First-principles data

At the DFT (r2SCAN) level, potassium hexafluorostannate (K$_2$SnF$_6$) (space group P4$_2$/mnm, tetragonal) shows an E(VB) − E(VB−1) of 0.00 eV. At the DFT (r2SCAN) level, RbKTeO4 (space group Ama2) shows an E(VB) − E(VB−1) of 0.00 eV. According to r2SCAN+rVV10, Sr$_3$SnS$_4$ (space group I4/mmm, tetragonal) has an E(VB) − E(VB−1) of 2.02 eV. At the r2SCAN+rVV10 level, C$_{16}$H$_{13}$NO$_2$ (space group P$\bar{1}$, triclinic) shows an E(VB) − E(VB−1) of 0.02 eV.